Calculated properties

At the r2SCAN-D4/SMD//B3LYP-D4 with no outer waters and a literature proton hydration energy level, the reaction [Cd(OH)3(H2O)]⁻(aq) ⇌ [Cd(OH)4]²⁻(aq) + H⁺(aq) (remark: the same calculation in ωB97M-V/SMD missed its lab check; the method's mean absolute error on like measurements is 4.0 log units; a structure keeps a stray imaginary mode) shows a −log₁₀ K_a (T = 25 °C) of 17.8.
At the PBEsol (partly with r2SCAN force constants) + T-matrix and Boltzmann transport level, Cl(N) in cubic boron nitride (defect charge +1, spin moment 1 μ_B, 1×10²⁰ defects per cm³, phonon-electron scattering not included) (remark: the same calculation in r2SCAN missed its lab check on dopants that give free carriers; the defect's scattering is probably a little low; leaves out scattering by the defect's spin or reorientation; rough, as a distortion around the defect is nearly unstable; rough, as it relaxed to another structure than r2SCAN's; that move may be an artifact of one k-point) shows a phonon thermal conductivity k_ph at 300 K for a Casimir length of 20 nm of 55.0 W/m·K, a phonon thermal conductivity k_ph at 300 K for a Casimir length of 100 nm of 128 W/m·K and a phonon thermal conductivity k_ph at 300 K for a Casimir length of 1000 nm of 213 W/m·K.